DFT results

trigonal Ge₂Te₃ (P3̄1m), two-dimensional (2D) nanosheet, 2L by r2SCAN+SOC (remark: doubtful) => near-Fermi-level density of states (DOS, window half-width ≈ 0.2 eV) 0.353 states/eV per atom
tetragonal CuGa₃Ir₄ (I4/mmm), neutral Ga on the Cu site (Ga_Cu), 32 atoms/cell by PBEsol => near-Fermi-level density of states (DOS, window half-width ≈ 0.4 eV) 0.285 states/eV per atom
tetragonal phosphonium bromide (P4/nmm), neutral Br vacancy defect (Vac_Br), 48-site supercell, all Δμ = 0 relative to the elemental phases by PET-OMat-S+D3(BJ) (machine-learned potential) => formation enthalpy 1.85 eV
orthorhombic Ge₂SiSn(010) (Pmc2₁), 7.1 Å thick hydrogen-passivated film by PBEsol => valence band maximum below the vacuum level 4.33 eV
LiTlSSe (C2), Cl substituting for S, 1 in 10 by HSE06 (remark: doubtful: a missing or small moment may come from starting with too little spin, or none) => calculated energy gap between occupied and unoccupied states 0.000 eV
monoclinic Ge₃Se₄Sn₃Te₂ (Cm), I substituting for Te (I_Te) (next to 4 Ge and 2 Sn), 1 out of 6 by PET-MAD-S 1.6 (machine-learned potential) => substitution energy E_sub 0.29 eV
SnGe3SeTe3 (R3m), neutral Ge vacancy (site 3 of 3), 32-atom cell, from the pure elements by HSE06 (remark: doubtful: it includes the strain energy of another functional's geometry) => formation enthalpy 0.57 eV
hR24-WB3 (R-3m) by PBEsol => bulk modulus B 300 GPa
ruthenium, Au substitutional (Au_Ru), 1 out of 36 by PBEsol => substitution energy E_sub 1.11 eV
rhombohedral P₂S₄Zr₅ (R3̄m), neutral Zr vacancy defect (Vac_Zr) (site 2 of 3), 33-site supercell, all Δμ = 0 relative to the elemental phases by LDA (remark: doubtful: it includes the strain energy of another functional's geometry) => formation enthalpy 2.83 eV
tetragonal Pd₆WZn (P4/mmm), neutral W on the Zn site (W_Zn), 32-site supercell, all Δμ = 0 relative to the elemental phases by PET-OMAD-S (machine-learned potential) => formation enthalpy 2.25 eV
cubic Ba₆O₈Zr (Fm3̄m) by rigid-ion Morse (force field) => bulk modulus B 58 GPa